Simulation summary

When Na incorporated on the Sr sublattice (Na(Sr)) (site 2 of 3) in FeMn2O9Sr3 in P3m1 (substitution level 1/9) is calculated with DFT-r2SCAN, the a-axis lattice constant is 5.365 Å, the unit-cell parameter c is 6.571 Å, the average distance from the dopant site to its 12 nearest neighbors is 2.704 Å and the relative change in volume per atom is -1.109 %.

We ran DFT-PBEsol on Al incorporated on the Pt sublattice (Al(Pt)) in Co2Fe4NiPt in P4/mmm (substitution level 1/4) and found that its a-axis lattice constant is 5.099 Å, its unit-cell parameter c is 3.505 Å, its average distance from the dopant site to its 12 nearest neighbors is 2.530 Å and its relative change in volume per atom is -1.036 %.

When Ag substituting for Pt (site 2 of 3) in BaPt2P3 in P21/c (1 in 8) is calculated with DFT-r2SCAN, the a-axis lattice constant is 8.482 Å, the cell length b is 5.804 Å, the unit-cell parameter c is 11.68 Å, the average distance from the dopant site to its 4 nearest neighbors is 2.507 Å and the relative change in volume per atom is 0.942 %.

When a (111) film of Ti3Te (about 7 Å thick) is calculated with DFT-PBEsol, the a-axis lattice constant is 5.776 Å, the mean nearest-neighbour distance is 2.806 Å and the separation of the outermost nuclei along the surface normal is 5.090 Å.

When InGa6AlN8 in P-4m2 is calculated with DFT-r2SCAN, the a-axis lattice constant is 6.437 Å and the unit-cell parameter c is 4.545 Å.

We ran DFT-r2SCAN on AgCu in P4/nmm and found that its a-axis lattice constant is 2.864 Å, its unit-cell parameter c is 14.03 Å, its calculated density is 9.896 g/cm3, its mean nearest-neighbour distance is 2.620 Å and its closest atom–atom distance is 2.461 Å. When AgCu (amorphous) is measured, the density is 9.75 g/cm³ (metallic glass).

When Hg incorporated on the In sublattice (Hg(In)) in AlInScY in P4mm (substitution level 1/8) is calculated with DFT-r2SCAN, the a-axis lattice constant is 3.560 Å, the unit-cell parameter c is 7.186 Å, the average distance from the dopant site to its 14 nearest neighbors is 3.311 Å and the relative change in volume per atom is -0.202 %.

When Sb incorporated on the Ge sublattice (Sb(Ge)) (site 2 of 4) in Ge3Nb3Sc2 in Amm2 (substitution level 1/12) is calculated with DFT-r2SCAN, the a-axis lattice constant is 5.429 Å, the cell length b is 13.78 Å, the unit-cell parameter c is 7.800 Å, the average distance from the dopant site to its 11 nearest neighbors is 2.949 Å and the relative change in volume per atom is 1.439 %.

When N2NaTa in I-42d is calculated with DFT-HSE06, the a-axis lattice constant is 5.343 Å, the unit-cell parameter c is 8.790 Å, the calculated density is 6.139 g/cm3, the mean nearest-neighbour distance is 2.075 Å and the closest atom–atom distance is 1.933 Å.

When GePbTe6 in P4/mmm is calculated with DFT-r2SCAN, the a-axis lattice constant is 4.484 Å, the unit-cell parameter c is 6.334 Å, the calculated density is 6.814 g/cm3, the mean nearest-neighbour distance is 3.167 Å, the mean bond length at the Pb site for 6-fold coordination is 3.170 Å and the mean bond length at the Ge site for 6-fold coordination is 3.170 Å.

When C substituting for O in magnetite (Fe3O4) in Fd-3m (1 in 16) is calculated with DFT-r2SCAN, the a-axis lattice constant is 8.410 Å, the average distance from the dopant site to its 4 nearest neighbors is 1.927 Å and the relative change in volume per atom is -1.460 %.

When Al3B2P5 in R3m is calculated with DFT-r2SCAN, the a-axis lattice constant is 3.602 Å and the unit-cell parameter c is 45.23 Å.